Simulation summary

compound; system; theory; remark; result
normal As–As bond plus one extra H atom near the interface of Al₂O₃ with As-terminated GaAs(001); 1.0 Å deep in GaAs, interface 1, top As-terminated GaAs(001)/Al₂O₃ interface; TASK; "one site in one model; one charge is only metastable; the same calculation in HSE06 missed its lab check"; 0/-1 trap level above the GaAs valence band edge -0.03 eV
As vacancy near the interface of Al₀.₂₅Ga₀.₇₅As strained in-plane to the GaAs(001) lattice; d = 6.4 Å from interface 1 into GaAs, NN: 4 Ga; TASK; "one site in one model; the defect moves or rebonds away from this site; not converged with the cell's size; the same calculation in HSE06 missed its lab check"; -1/-3 trap level above the GaAs valence band edge 0.79 eV
O substituted for the threefold-coordinated As of a dangling bond backed by three Ga, near the HfO₂/GaAs(110) interface; GaAs side of interface 2, the lower (110) face of GaAs against HfO₂, 1.1 Å in; hybrid DFT (HSE06); "one site in one model; a metastable level; the defect moves or rebonds away from this site; includes a wider rearrangement of the stack; the carrier is trapped on other atoms nearby; this method missed its lab check"; -1/-2 trap level above the GaAs valence band edge 0.30 eV